Calculated properties

Formula & Space group & Functional & Result \\
\hline
(041)-oriented Mn$_3$Ru surface & Cmcm, orthorhombic & DFT-r2SCAN & work function 4.12 eV \\
V$_5$Mo$_4$Al & P4/mmm, tetragonal & DFT-r2SCAN & shear modulus 75 GPa; Young's modulus 200 GPa \\
Mg4VO5 & C2/m & r2SCAN+rVV10 & magnetic moment 0.00 μB per atom \\
BaBi$_2$O$_4$ & C2/c, monoclinic & DFT-r2SCAN & bulk modulus 17 GPa \\